amorphous SiO2 with 4.1×10¹⁴ OH/cm², reaction [C4H12NSi]* + Mo(C6H6)2 → [C4H12NSi]Mo(C6H6)* + C6H6 at a full inhibitor layer of bis(dimethylamino)dimethylsilane (bound by SiMe2(NMe2)2 + H* → SiC4H12N* + C2H7N; 2.1 per nm²), less one molecule per cell,, 1.45 nm² periodic slab model | HSE06-D3(BJ)//r²SCAN+rVV10 (remark: not checked against measurements; a structure isn't fully relaxed; from a constrained structure, not a true saddle; one patch of a glass that a learned potential made; the reference layer relaxed to a lower form; the slab has a lower form) | transition-state level, with the zero of energy at the separated reactants: 2.14 eV